compound; system; theory; remark; Ru 3d5/2 BE (vs. EF, one-point calibration to experiment) [eV]; Ru 3d5/2 CLS relative to the substrate component [eV]
bare Ru(0001); "surface Ru atom (bonded to 9 Ru, and to Cl and Mo of the adsorbate; 0.1 Å above the adsorbate-free surface's top heavy atom) beside the adsorbed product of the step MoOCl4 → MoOCl3* + Cl*, coverage 0.99 per nm²"; RPBE ΔSCF on r²SCAN+rVV10 geometries; "its lab check passed, but had no case like this; the product may have lower forms"; 279.79; -0.20